LAK on r²SCAN geometries run on amorphous InGaZnO4, Ga atom (bonded to 4 O at 1.83 to 1.93 Å) (the higher in coupling of 2 such), defect-free, quenched sample 3 (remark: such values missed their lab check; a learned potential made the glass) finished: nuclear quadrupole coupling constant C_Q of ⁷¹Ga = 16.5 MHz
HSE06-D3(BJ)//r²SCAN+rVV10 run on LiF (bulk) (Fm-3m), etch reaction LiF(s) + Hacac(g) → Li(acac)(g) + HF(g) (remark: only r2SCAN+rVV10 has a lab check's verdict) finished: overall ΔE per removed atom = 2.36 eV
a collision-limit estimate on CCSD(T)//PBE0-D3(BJ) run on gas-phase reaction TeMe(SH) → TeMe + SH (remark: not checked against measurements; spin-orbit coupling is treated only roughly) finished: log10 of an upper bound on the high-pressure rate constant in s⁻¹ at 200 °C = -7.0, log10 of an upper bound on the high-pressure rate constant in s⁻¹ at 300 °C = -2.8, log10 of an upper bound on the high-pressure rate constant in s⁻¹ at 400 °C = 0.0
r²SCAN with semicore states run on amorphous multicomponent oxide with In, Ga and Zn cations in a mole ratio of 5:1:6, In atom (bonded to 6 O at 2.09 to 2.32 Å), non-defective cell, melt-quench realization 4 (remark: such values missed their lab check, which had only other elements; a learned potential made the glass; the sign means little, as η is near 1) finished: ¹¹⁵In C_Q = -98 MHz
HISS run on F on O's site in amorphous In-Ga-Zn oxide (In:Ga:Zn = 1:3:2), at an O site originally bonded to Ga at 1.87 Å, Ga at 1.87 Å, Ga at 1.88 Å (remark: a learned potential made the glass; not checked against measurements; one site in one model) finished: V_O filling energy per ½F2 (charge 0 vacant, +1 occupied, ε_F at the CBM, negative if energy is released) = -4.10 eV, V_O filling energy per ½F2 (charge +2 vacant, +1 occupied, ε_F at the CBM, negative if energy is released) = -5.86 eV
ωB97X-D3(BJ) run on encounter complex in the gas-phase protolytic reaction of BCl3 with NH3 yielding BCl2NH2 and HCl, spin multiplicity 1 finished: H-Cl bond distance (bond that forms during the reaction) = 2.88 Å, bond order (Mayer) of the H–Cl bond formed on going from reactants to products = 0.00
r²SCAN + SOC run on tetragonal As2Ir2La (P4/nmm), r2SCAN lattice parameters and atomic positions finished: ballistic conductance per unit area across the (001) plane = 0.266 ×10¹⁵ S/m², ballistic conductance per unit area across the (100) plane = 0.397 ×10¹⁵ S/m², ballistic conductance per unit area across the (110) plane = 0.371 ×10¹⁵ S/m², ballistic conductance per unit area across the (101) plane = 0.390 ×10¹⁵ S/m², ballistic conductance per unit area across the (111) plane = 0.369 ×10¹⁵ S/m²
DFT (r2SCAN) run on monoclinic Al8Mo3 (C2/m), Al on the Mo site, Wyckoff position 2a of Mo, monoclinic cell with β = 101° finished: point-defect relaxation volume from a 220-site supercell calculation = 6.1 Å³, d_min(defect–Al) = 2.68 Å
rev-vdW-DF2 run on the reaction AlF* → Al* + F* on Ir(111) finished: d(Al–F) at the transition state for the bond being cleaved = 3.56 Å, modulus of the imaginary harmonic frequency of the transition structure on a rigid slab = 95 cm^-1, total net Bader charge of the adsorbed species in the TS geometry = 0.67 e, ΔZPE‡ (forward) = -0.02 eV
DFT (r2SCAN) run on Si dangling bond (backed by two Ge and one O) with added H near the interface of HfO2/SiO2 on Si0.75Ge0.25(001) strained to Si, in Si0.75Ge0.25, 0.4 Å from interface 4 (lower (001) face of Si0.75Ge0.25, against SiO2) (remark: one site in one model; a lower structure may be missing; the same calculation in HSE06 missed its lab check) finished: binding energy (positive if bound) relative to interstitial H 6.6 Å into the Si0.75Ge0.25 (Fermi level at the VBM of Si0.75Ge0.25) = 2.57 eV, binding energy (positive if bound) relative to interstitial H 6.6 Å into the Si0.75Ge0.25 (Fermi level at mid-gap of Si0.75Ge0.25) = 2.85 eV, binding energy (positive if bound) relative to interstitial H 6.6 Å into the Si0.75Ge0.25 (Fermi level at the CBM of Si0.75Ge0.25) = 2.50 eV
DD-r²SCAN run on monoclinic HfO2, N replacing O, O site surrounded by 3 Hf atoms averaging 2.08 Å away, m_tot(q = +4) = 1 μB, m_tot(q = +3) = 0 μB, q = +3 not in its ground-state configuration (remark: it has rearranged away from the named sites; one charge is never the lowest (negative U); the host also self-traps holes; such barriers missed their lab check, and real ones can be far lower) finished: classical barrier to hole trapping by the defect in charge state +3, from configuration-coordinate curves = 0.01 eV, Marcus barrier for hole capture in charge state +3 = 0.01 eV
DFT-PBEsol run on tetragonal Si2W (I4/mmm), C atoms randomly occupying interstitial sites, 5.8 defects per 100 lattice sites (remark: the interstitials may not be on their most stable site) finished: minimum C–C nearest-neighbor distance = 2.67 Å, minimum interatomic distance r_min for C-W pairs = 2.00 Å, minimum interatomic distance r_min for C-Si pairs = 1.82 Å, minimum W–W nearest-neighbor distance = 2.98 Å, minimum interatomic distance r_min for W-Si pairs = 2.45 Å, minimum Si–Si nearest-neighbor distance = 2.44 Å
ωB97X-D3(BJ) run on gas-phase abstraction Ir(EtCp)(cod) + H → Ir(cyclo[CH2CH2CHCHCH2CHCHCH])(EtCp) + H2, cod: 1,5-cyclooctadiene finished: Hirshfeld atomic charge of iridium in product 1 = 0.19 e, interatomic distance for the second product's new H-H bond = 0.76 Å, Mayer bond index for the second product's new H-H bond = 1.00
HSE06 on r²SCAN geometries run on amorphous Ga2O3 (a-Ga2O3), Ga atom (neighbours O at 1.89, 1.99, 2.01 and 2.02 Å; nearest metal Ga at 3.10 Å; 2.43 Å from the defect) with the most spin in its sphere at an O vacancy holding two H (charge +1; as one H on metal and a hydroxyl; the missing O was bonded to 3 Ga; nearest metals Ga at 1.9 Å, Ga at 1.9 Å, Ga at 2.5 Å, Ga at 3.3 Å and Ga at 3.5 Å) (remark: not checked against measurements; a learned potential made the glass; this method's Ga and In couplings were 30 to 70% too small in two measured radicals; the isotropic part lacks core polarization; this form is never the stable one in HSE06) finished: ⁶⁹Ga isotropic hyperfine coupling constant = 3988 MHz, smallest-magnitude principal value of the ⁶⁹Ga hyperfine tensor = 3927 MHz, intermediate-magnitude principal component of the gallium-69 hyperfine interaction = 3930 MHz, principal value of A(⁶⁹Ga) with the largest magnitude = 4107 MHz
rev-vdW-DF2//r²SCAN+rVV10 run on Mo(110) whose terrace holds 5.4 Cl atoms per nm², etch step *MoCl2 + *Cl → MoCl3(g) (the Mo is an adatom, and takes Cl from the terrace), 1.12 nm² surface cell (remark: not checked against measurements; a structure isn't fully relaxed) finished: energy change of the surface reaction up to the adsorbed products, without desorption = 0.77 eV
HSE06 ΔSCF on r²SCAN+rVV10 geometries run on surface of dried amorphous SiO2, with exposed Si atoms under strain and 1.4 free OH per square nanometre, C atom (in C2H5; bonded to 3 H and C) of reacted AlEt3 (split into C4H10Al (on O) and C2H5 (on Si)), θ = 0.69 nm⁻² (remark: not checked against measurements; one small patch, and a learned potential made the glass; the surface is metastable, as it has a lower form; other products may be lower) finished: C 1s CLS (zero at C attached to 3 H and C in gas-phase AlEt3) = 0.31 eV